Calculated properties

r2SCAN+rVV10 predicts that a Y atom (bonded to 6 N and 3 C) of gaseous tris(N,N'-diisopropylformamidinato)yttrium (Y(iPr-fmd)3) (isolated-molecule calculation) has an internuclear distance of the yttrium-nitrogen bond of 2.36 Å and an internuclear distance of the yttrium-carbon bond of 2.73 Å.